Simulation summary

B3 BeS; DFT-r2SCAN; mean atoms-in-molecules (AIM) basin volume for Be: 2.0 Å3; mean atoms-in-molecules (AIM) basin volume for S: 26.9 Å3
ordered LaMg0.5Zn1.5 in #164; DFT-r2SCAN; hyperbolic bandwidth: 0.00 eV; mean imaginary dielectric constant ε₂ due to interband transitions at wavelengths of 800 to 2500 nm: 49